DFT results

[HSE06 on r²SCAN geometries] amorphous InGaZnO4 of low density (4.75 g/cm³), In atom (bonded to 5 O; 3.90 Å from the defect) at an O vacancy holding one H (charge -1; as H on metal; the missing O was bonded to 2 In and 1 Ga; nearest metals Ga at 1.9 Å, In at 2.0 Å, In at 2.2 Å, Zn at 3.3 Å and Zn at 3.4 Å) (remark: such values missed their lab check, which had only other elements; a learned potential made the glass; the structure isn't a minimum in HSE06; metals trap two of the electrons, and in HSE06 such forms are almost never as stable as charge +1): C_Q (e²qQ/h) of ¹¹⁵In = -264 MHz